{"compound": "polar orthorhombic (Pca21) Hf0.5Zr0.5O2 with Ca on 3.12% of the cation sites and compensating vacancies on 1.56% of the O sites", "system": "(001) film at -2% biaxial strain, one quasi-random Zr16Hf15CaO63 cell", "method": "LDA", "remark": "not checked against measurements", "theoretical band-gap energy (counting any defect levels) [eV]": 3.58}
{"compound": "W–Bi pair (neutral atoms, isolated)", "system": "lowest electronic state found, positive if the Bi end is positive", "method": "scalar-relativistic r2SCAN", "dipole moment at a separation of 1.6 Å [D]": 0.11, "dipole moment at a separation of 1.8 Å [D]": -1.24, "dipole moment at a separation of 2 Å [D]": -2.08, "dipole moment at a separation of 2.2 Å [D]": -2.46, "dipole moment at a separation of 2.4 Å [D]": -2.58}
{"compound": "monoclinic (P21/c) Hf0.5Zr0.5O2 with Y on 3.12% of the cation sites, Gd on 3.12% of the cation sites and compensating vacancies on 1.56% of the O sites", "system": "stress-free, one quasi-random Hf15Zr15YGdO63 cell", "method": "r2SCAN+rVV10", "remark": "not checked against measurements", "bulk modulus (Voigt–Reuss–Hill average) [GPa]": 189, "modulus of rigidity (Hill average) [GPa]": 92}
{"compound": "gas-phase reaction Ti(NMe2)3(OEt) → Ti(NMe2)3(OH) + C2H4", "method": "PBE0-D3(BJ)", "remark": "not checked against measurements", "heat of reaction at 298 K (ΔH, negative if exothermic) [kJ/mol]": 79.5, "molar reaction entropy Δ_rS_m at 298 K and 1 bar [J/(mol K)]": 166}
{"compound": "Ir", "space_group": "Fm-3m", "system": "free-standing 0.43 nm diameter [100] nanowire, 4 atoms per repeat, 300 K, current along the wire", "method": "r2SCAN", "remark": "not checked against measurements; magnetic here, unlike the bulk, perhaps spuriously; another spin state competes; a lower magnetic state may have been missed", "ballistic conductance for a Fermi level shift of -0.2 eV [G₀]": 2.68, "ballistic conductance for a Fermi level shift of -0.1 eV [G₀]": 2.98, "ballistic conductance for a Fermi level shift of +0.1 eV [G₀]": 2.96, "ballistic conductance for a Fermi level shift of +0.2 eV [G₀]": 2.95}
{"compound": "elementary step Ru(CH2C(CH)CH2)(ads) → Ru(ads) + CH2C(CH)CH2(ads) on the Ru(10-11) surface", "method": "r2SCAN+rVV10//rev-vdW-DF2", "remark": "the same calculation in rev-vdW-DF2 missed its lab check; the saddle is mainly another motion than the bond's breaking", "activation energy from the adsorbed reactant [eV]": 0.89}
{"compound": "hydrogen interstitial (H_i) in amorphous In-Ga oxide with In:Ga = 3:1", "system": "charge -1, as a hydroxyl whose O is bonded to In at 2.08 Å, In at 2.17 Å, In at 2.18 Å, with the next O 1.32 Å from H", "method": "r2SCAN", "remark": "a learned potential made the glass; this method's wavenumbers just missed their lab check", "harmonic O-H stretching frequency [1/cm]": 2022, "O–H distance [Å]": 1.058, "Bader charge of H [e]": 0.63}
{"compound": "aqueous cleavage of the Si-Si bond of Si(SiH3)(PH2)(OH)-SiH3 (a cluster model of silicon with phosphorus) by HF", "system": "3 further explicit waters, etchant at 1 mol/L, associative path", "method": "r2SCAN-D4/SMD//B3LYP-D4", "remark": "this method missed its lab check", "Gibbs energy of activation at 25 °C taken as the largest increase from the reactants or any preceding minimum [kJ/mol]": 93.5, "log10(k_Eyring/s⁻¹) per bond at 25 °C with 1 mol/L etchant": -3.6}
{"compound": "a-InGaZnO (In:Ga:Zn = 4:1:1)", "system": "O atom (bonded to 2 In, 1 Ga and 1 Zn; 2.94 Å from the defect) at interstitial H (charge +1; as a hydroxyl; nearest metals Ga at 2.5 Å, In at 2.5 Å, In at 2.5 Å, Zn at 2.7 Å and In at 3.3 Å)", "method": "HSE06 on r2SCAN geometries", "remark": "such values missed their lab check; a learned potential made the glass; the sign means little, as η is near 1", "oxygen-17 quadrupolar coupling C_Q [MHz]": 3.00}
{"compound": "tungsten-doped tetragonal HfO2 (P42/nmc), 12.5% of cation sites occupied by W, with compensating vacancies on 6.25% of cation sites", "system": "stress-free, one quasi-random Hf26W4O64 cell", "method": "r2SCAN+rVV10", "remark": "this method missed its lab check; the tetragonal cell is distorted, and is tetragonal only on average", "ΔE vs. Pca2_1 [meV per formula unit]": 18.1}
{"compound": "perovskite BaTiO3 with 5 Sn for Ti in 8 formula units", "system": "one quasi-random cell, stress-free, space group Amm2", "method": "DD-PBE0 on r2SCAN+rVV10 geometries", "remark": "not checked against measurements", "theoretical band-gap energy [eV]": 4.15}
{"compound": "ordered Hf0.5Zr0.5O2", "space_group": "P-1", "system": "silicon dopant on a zirconium site (SiZr), an ordered alloy, with the pure elements as reservoirs", "method": "HSE06", "remark": "a hybrid suits this metal reservoir poorly; not checked against measurements", "E_f(q = -2, EF = E_VBM) [eV]": 14.32}
{"compound": "peroxide-type STH defect (q = +2) in a-InGaZnO (In/Ga/Zn = 1/1/4)", "system": "on atoms within a few Å of an O site at the top of the valence band, originally bonded to Zn at 1.87 Å, Zn at 1.94 Å, Zn at 1.96 Å", "method": "HSE06 (relaxed in HSE06)", "remark": "a learned potential made the glass; not checked against measurements, and a related check on crystals missed; one site in one model; a lower form of another sort isn't counted", "effective U of the defect [eV]": -1.09}
{"compound": "amorphous MoO3 surface bearing 4.1 OH groups per square nanometer, a model of the native oxide on Mo metal", "system": "reaction O-H* + Ru(C6H6)(chd) → O-Ru(chd)(C6H6·H)* (Ru(C6H6)(chd) = (benzene)(1,3-cyclohexadiene)ruthenium), 1.46 nm² cell, gas at 10 Pa", "method": "transition-state theory on HSE06-D3(BJ)//r2SCAN+rVV10", "remark": "r2SCAN+rVV10 missed its lab check on sticking probabilities; a lower path may exist; from a constrained structure, not a true saddle; its electronic state is in doubt; one patch of a glass that a learned potential made; with estimated vibrations", "base-10 logarithm of the unimolecular rate constant from the adsorbed state in s⁻¹ at 250 °C": -10.2}
{"compound": "Si2N2O", "space_group": "Cmc21", "system": "F on O's site next to a vacancy of N, charge +1, spin 1/2, about C1 symmetry, nucleus: O with 2 Si at 1.60 to 1.64 Å, 3.82 Å from the atom with the most spin", "method": "HSE06", "remark": "this charge is never the stable one", "principal component of A(¹⁷O) with the smallest absolute value [MHz]": -45.4, "intermediate-magnitude principal value of the ¹⁷O hyperfine tensor [MHz]": -46.0, "largest-magnitude principal value of the ¹⁷O hyperfine tensor [MHz]": -62.3, "core contribution to the ¹⁷O Fermi contact term [MHz]": 3.39}
{"compound": "a layer of atomic F on the Al/Ni-terminated NiAl(110) surface", "system": "10.0 F atoms/nm²", "method": "r2SCAN+rVV10 on rescaled rev-vdW-DF2 geometries", "remark": "the same calculation in rev-vdW-DF2 missed its lab check on pure metals; metastable, as a structure with a displaced host atom lies lower", "mean adsorption energy per F atom (F taken from gaseous HF minus ½ H2, negative if exothermic) [eV]": -1.18}
{"compound": "interstitial H in amorphous In-Ga-Zn oxide (In:Ga:Zn = 5:1:3)", "system": "168-atom sample no. 5", "method": "r2SCAN", "remark": "a learned potential made the glass; not checked against measurements; the RPA puts such levels lower in energy", "(+1/-1) transition level below the conduction band minimum (most stable site for each charge state, hydride only for charge -1) [eV]": -1.49}
{"compound": "CH3C/NiSi(111) with mixed Ni/Si termination", "method": "rev-vdW-DF2", "remark": "this method missed its lab check", "energy of formation from CH4(g) and H2(g) [eV]": 1.54}
{"compound": "transition state of the gas-phase protolysis Mo(CH2CHCH2)Cp(CO)2 + HI → Mo(CH2CHCH2)I(CO)2 + CpH", "system": "singlet path", "method": "ωB97X-D3(BJ)", "absolute value of the imaginary frequency [1/cm]": 224, "d(Mo–H) of the additional bond between the reactants [Å]": 2.12, "Mayer bond index of the additional Mo–H bond joining the two reactants": 0.17, "Hirshfeld group charge Q of the atoms originating from the first reactant [e]": 0.49}
{"compound": "gallium nitride", "system": "oxygen–germanium complex (ON–GeGa), in its lowest form at each charge", "method": "HSE06", "remark": "the pair may not be bound; not checked against measurements", "formation enthalpy change ΔHf of the defect (q = +2, EF = E_VBM) at -1.5% hydrostatic volumetric strain [meV]": 21, "formation enthalpy change ΔHf of the defect (q = +2, EF = E_VBM) at +1.5% hydrostatic volumetric strain [meV]": -22, "ΔE_form (-2% biaxial strain, (001) plane, q = +2, EF at VBM) [meV]": 178, "ΔE_form (+2% biaxial strain, (001) plane, q = +2, EF at VBM) [meV]": 93, "strain-induced shift in formation energy for the lowest-energy defect orientation, uniaxial stress along [100], -1% strain, q = +2, EF = E_VBM [meV]": 104, "strain-induced shift in formation energy for the lowest-energy defect orientation, uniaxial stress along [100], +1% strain, q = +2, EF = E_VBM [meV]": 42}
{"compound": "the reaction SiH3OC(CH3)(CHC(CH3)(O))* → acac* + SiH3* on Rh(211)", "system": "acac: acetylacetonate", "method": "harmonic transition-state theory on r2SCAN+rVV10//rev-vdW-DF2", "remark": "the same calculation in rev-vdW-DF2 missed its lab check on barriers; a lower, chelated state may have been missed; the path may rise further; it probably has a faster way to split; only an estimate, as no saddle converged; the slab's lower magnetic state isn't used; further bonds break past the saddle", "log10(kf/s⁻¹) at 200 °C": 11.8, "log10(kf/s⁻¹) at 300 °C": 12.0, "log10(kf/s⁻¹) at 400 °C": 12.1}
{"compound": "the gas-phase dissociative ionization e⁻ + TiCl2Br2 → TiClBr2 + Cl⁺ + 2 e⁻", "method": "CCSD(T)//ωB97X-D3(BJ)", "remark": "not checked against measurements; some of this molecule's thresholds have a large triples correction", "0 K thermochemical limit for the reaction [eV]": 16.89}
{"compound": "diamond cubic Si", "space_group": "Fd-3m", "system": "interstitial Nb, charge +1, spin 1, about C3v symmetry, nucleus: Nb with 10 Si at 2.44 to 2.81 Å, part of the defect and with the most spin", "method": "PBEsol on HSE06 geometries", "remark": "sensitive to the k-mesh", "atomic spin population (Voronoi partitioning) [electrons]": 0.396}
{"compound": "Ni(Me-amd)2 adsorbed on Ni(111)", "system": "Me-amd: N,N'-dimethylacetamidinate", "method": "rev-vdW-DF2", "minimum Ni(ads)-Ni(surf) bond distance [Å]": 2.50, "nearest surface Ni distance from adsorbate N [Å]": 1.94, "nearest surface Ni distance from adsorbate C [Å]": 2.02, "length of the longest Ni-N bond within the adsorbed species [Å]": 1.95, "length of the longest C-N bond within the adsorbed species [Å]": 1.47, "d_C–C of the adsorbed species [Å]": 1.51}